Computed values

formula, space group, system, method, remark, result
BaSrZrSnO6, Pmmm, -, DFT (LDA), -, volume 13.6 Å³ per atom
monoclinic VNbSnS6, "Cm, #8", "neutral sulfur vacancy (next to 2 Nb and 1 Sn), 27-atom cell, from the pure elements", DFT (LDA), doubtful: it includes the strain energy of another functional's geometry, formation energy 1.60 eV
Ti8Mn4Be3Os, Pm-3m, "neutral Ti-on-Mn antisite (site 2 of 2), 32-atom cell", DFT-PBE, -, mean outward shift of the defect site's first shell of neighbours 0.079 Å; largest shift of a host atom 0.079 Å
HfPdBi, I4mm, "(110) surface, 7.2 Å film", DFT-PBE, -, mean distance to the nearest neighbour 2.809 Å; distance between the film's outermost nuclei 5.014 Å; shortest distance between two atoms 2.634 Å